DFT results

1. MgAgKSeS (#2): DFT (PBEsol) (remark: doubtful) hole mass (harmonic mean over directions) 0.679 m_e
2. AuLuOS (#67): DFT (r2SCAN) (remark: doubtful) hole mass (harmonic mean over directions) 0.293 m_e
3. Al2MgSeSTe2 (#1): DFT (PBEsol) (remark: doubtful) hole mass (harmonic mean over directions) 0.531 m_e
4. Mg3HgS2SeTe (Cm): DFT (r2SCAN) (remark: doubtful) hole mass (harmonic mean over directions) 0.685 m_e
5. MgSc2Se4 (#160): DFT-LDA hole mass (harmonic mean over directions) 0.416 m_e
6. BaSrSi (F-43m): MS-PBEl (remark: doubtful) hole mass (harmonic mean over directions) 0.705 m_e
7. ZnCdAl3GaO8 (P-1): r²SCAN+D3(BJ) (remark: doubtful) hole mass (harmonic mean over directions) 1.353 m_e
8. La2Te3 (#167): DFT (r2SCAN) hole mass (harmonic mean over directions) 0.637 m_e
9. Na2K3RbAs2 (#156): TPSS (remark: doubtful: the gap is so narrow that the bands may be inverted) hole mass (harmonic mean over directions) 0.854 m_e
10. AlZnRbBr6 (#149): DFT (PBEsol) (remark: doubtful) hole mass (harmonic mean over directions) 1.441 m_e
11. Zn6TeS4Se (Cm): DFT (PBEsol) hole mass (harmonic mean over directions) 0.371 m_e, shear modulus (Hill average) 30.93 GPa, Young's modulus (Hill average) 80.88 GPa, Poisson's ratio (Hill average) 0.308, longitudinal speed of sound in a polycrystal 4.820 km/s
12. CdMg3O4 (R3m): DFT (PBEsol) hole mass (harmonic mean over directions) 1.090 m_e
13. SnLi2BeS4 (#82): DFT (r2SCAN) hole mass (harmonic mean over directions) 0.672 m_e
14. PtF2Br2 (#65): HSE06+D3(BJ) (remark: doubtful) hole mass (harmonic mean over directions) 1.093 m_e
15. Sc2CaO4 (#227): DFT (PBEsol) hole mass (harmonic mean over directions) 1.516 m_e, shear modulus (Hill average) 50.77 GPa, Young's modulus (Hill average) 136.3 GPa, elastic constant C11 181.6 GPa, elastic constant C12 124.9 GPa
16. NbCsI6 (#166): DFT (PBEsol) hole mass (harmonic mean over directions) 1.296 m_e, elastic constant C11 17.64 GPa, elastic constant C12 8.24 GPa, elastic constant C13 2.97 GPa, elastic constant C33 21.53 GPa